Crystal & Space group & Case & Method & Remark & Result \\
\hline
V5TaIr2 & P-4m2 & - & HSE06 hybrid DFT & - & computed bandgap energy 0.00 eV \\
Ga5AlP2As4 & R3, no. 146 & under uniaxial strain of +3.6% in the [1-100] direction, other dimensions fixed & r2SCAN meta-GGA & without LO-TO splitting & highest phonon wavenumber at q = 0 (without LO–TO splitting) 397 cm-1 \\
intermetallic Pd3Al & R-3m, no. 166 & - & TM & - & volume 14.4 A^3/atom \\
magnesium methanide & Fm-3m, no. 225 & - & r2SCAN meta-GGA & - & total (electronic + ionic) dielectric constant 15.1 \\
intermetallic Pd4CuIn3 & P4/mmm, no. 123 & lattice fixed to that of Pd4CuAl3 & r2SCAN meta-GGA & - & resistivity ρ at 300 K 4.4 μΩ·cm \\
In5NP2As2 & R3m, no. 160 & (0001) biaxial strain, ε = -0.8% & MACE-MPA-0 (machine-learned potential) & - & strain energy 1.284 meV atom⁻¹; mean in-plane stress (negative in compression) -1.015 GPa \\
YSc3In2N6 & P3m1 & +4.5% biaxial strain in the (10-10) plane, other dimensions held & r2SCAN-L & - & strain energy 62.88 meV atom⁻¹; mean in-plane stress (negative in compression) 16.85 GPa \\
Ag2Ga2Se3Te & R3m, no. 160 & - & r2SCAN+D3(BJ) & - & volume 26.6 A^3/atom \\
Ag3SbS2Se2 & C2 & - & TPSSh & - & computed bandgap energy 0.66 eV \\
Li2HgCl3I & P1, no. 1 & - & PET-OMat-S (machine-learned potential) & - & wavenumber of the lowest-lying optical phonon at the Brillouin zone centre (negative if imaginary) 36.91 cm-1 \\
zinc blende Si0.5Ge0.5 & - & under 1.5 GPa pressure & r2SCAN meta-GGA & - & bulk modulus 92 GPa \\
HfRuI2Br4 & C2/m, no. 12 & - & PET-MAD-S 1.6+D3(BJ) (machine-learned potential) & - & bulk modulus 15 GPa \\